Q: What does DFT-PBEsol give for zinc blende AlN co-doped with 4.17% Mg and 4.17% Sn on the cation sites (relaxed lattice parameters and positions (zero stress), one Al44Mg2Sn2N48 SQS, no configurational averaging) (remark: not checked against measurements)?
A: The total energy relative to the wurtzite structure is 51.8 meV per formula unit.